Computed values

r2SCAN predicts that a Br dopant on a Se site (site 2 of 3) in Mg2Hg2TeSe3 [R3m] (1 in 12) (remark: doubtful: it includes the strain energy of another functional's geometry) has an energy of substitution of -0.04 eV.
PBE+D3(BJ) gives Zn2NCl [R3m] a volume of 16.6 A^3/atom.
PBEsol predicts that the (11-20) surface of Cu2SnBi [P-6m2] (4.2 Å film) has a work function φ of 4.49 eV.
B3LYP gives SiO2 [I41/amd] a calculated largest eigenvalue gap in the neighborhood of the Fermi level of 8.293 eV and a calculated E_LUMO − E_HOMO of 8.293 eV. In the lab, SiO2 (phase not stated) shows a band gap of 9.0 eV (300 K).
PBE+D3(BJ) gives a sheet of Ta2PdSe6 [C2/m] (2 layers) a total density of states (TDOS) at E_F of 0.188 states/eV per atom.
PBEsol predicts that the B2NP(11-20) surface [R3m] (8.7 Å film) has an electron affinity (EA) of 4.69 eV.
PBEsol gives the (100) surface of Ga4AlAs5 [Imm2] (6.0 Å film) an ionization potential (IP) of 5.10 eV.
PBE+D3(BJ) predicts that a sheet of BiSbI6 [R3] (1 layer) has an ionization potential (IP) of 6.19 eV.
PW91 gives CoNiB2 [C2/m] (remark: doubtful: it includes the strain energy of another functional's geometry) an E_form of -0.32 eV atom⁻¹.
EAM (force field) gives the bcc V(110) surface (8.4 Å film) an E_surf of 2.12 J/m2. Experiment gives V (bcc, Im-3m) a mean surface energy of 2.5 J/m².
r2SCAN gives a neutral native N interstitial in delta′-NbN [P63/mmc] (36-atom cell) a density of states within about 0.4 eV of the Fermi energy of 0.180 states/eV per atom.
PBEsol predicts that Ga substituting for Si (site 1 of 2) in GeSi3O8 [P-4] (1 in 6) has a net spin magnetisation per cell of 1 μ_B and a maximum local spin moment of 0.366 μ_B.
PBE predicts that a Ga dopant on a Sn site in ordered Ge0.75Sn0.25 [P3m1] (25% Ga) has an a-axis lattice constant of 4.162 Å, a c-axis lattice parameter of 6.951 Å, an average bond length at the dopant site (4 nearest neighbors) of 2.495 Å and a ΔV/V (per-atom volumes) of -2.964 %.
PBE+D3 gives a sheet of ordered GaSe0.5S0.5 (remark: doubtful) an ionization potential (IP) of 5.55 eV.
PET-OMat-S (machine-learned potential) gives vanadium on a lattice site in bcc Ta (1 in 32) an energy of substitution of 0.20 eV.
PBE+D3(BJ) gives a sheet of In2SbBi [P4mm] (2 layers) (remark: doubtful) a cleavage energy E_cl of 1.01 J/m2.
r2SCAN gives CsGeBrCl2 [Cm] a volume of 33.6 A^3/atom.
PET-OMat-S (machine-learned potential) gives ordered Ba0.5Ca0.5 [Pm-3m] an E_form of 0.03 eV atom⁻¹.
PBEsol gives a neutral Ge vacancy (site 1 of 2) in HfZrGe2O8 [I-4] (24-atom cell, from the pure elements) a defect formation enthalpy ΔH_f of 11.25 eV.
PET-OMat-S+D3(BJ) (machine-learned potential) gives a neutral Sc vacancy in ScAlN2 [P4/mmm] (32-atom cell, from the pure elements) a defect formation enthalpy ΔH_f of 9.50 eV.
PBE predicts that Tl3NSe2S [Cm] has a calculated band gap of 0.28 eV.
r²SCAN+rVV10 gives NaGe2N3 [Cmc21] a calculated smallest direct gap of 3.259 eV.
PW91 predicts that the (001) surface of MnP-type MoAs [Pnma] (6.4 Å film) has a work function φ of 4.64 eV.
PW91 gives the Tl2CdGeTe4(100) surface [I-42m] (4.2 Å film) (remark: doubtful: it includes the strain energy of another functional's geometry) an E_surf of 0.22 J/m2.
r2SCAN predicts that the HfMoN2(11-20) surface [P-6m2] (7.3 Å film) has a work function φ of 4.14 eV.
LDA (VWN) gives NiAsSe3 [C2/m] a calculated band gap of 0.00 eV.
PBE gives NbWB2 [Amm2] (remark: doubtful: it includes the strain energy of another functional's geometry) an E_form of -0.58 eV atom⁻¹.
MACE-MPA-0 (machine-learned potential) predicts that a Br dopant on a Te site (site 1 of 3) in MoVSeTe3 [P3m1] (1 in 12) (remark: doubtful: it includes the strain energy of another functional's geometry) has an energy of substitution of 0.19 eV.
PBE predicts that the HfTiMo2C4(010) surface [C2/m] (6.2 Å film) has an E_surf of 2.88 J/m2.
r2SCAN predicts that the Hf3TiNb2N6(100) surface [C2/m] (20.0 Å film) has a density of states within about 0.2 eV of the Fermi energy of 0.345 states/eV per atom.
PBE predicts that Ge2Sn3SiN8 [Pm] (remark: doubtful: it includes the strain energy of another functional's geometry) has a mixing energy relative to GeSi2N4 and GeSn2N4 in the Pm structure of 44.31 meV atom⁻¹.
HSEsol predicts that W2MoSi3Ge3 [C2] has a calculated band gap of 0.26 eV.